Computed values

At the r2SCAN level, Cs2SiS3 (C2/m) (-0.75% uniaxial strain along [010]) shows a largest Cs–ligand distance in the first coordination shell of 3.937 angstrom and a mean transverse strain ε_trans of 0.145 %. At the HSE06 level, γ-CsPbI3 (Pnma) (-1% biaxial strain in the (001) plane) shows a largest Cs–ligand distance in the first coordination shell of 4.341 angstrom and an out-of-plane strain ε⊥ for the (001) orientation of 0.845 %.